First-principles data

According to WC, TiSiO4 (space group Cmmm) has a mean electron effective mass of 0.83 electron masses.